Calculated properties

Task: estimate the LDA result for trigonal AgGaS$_2$ (P3m1, #156).
Answer: computed band gap 0.60 eV
Experimentally, AgGaS2 (chalcopyrite, I-42d) has a band gap of 2.6 eV (direct, approximate).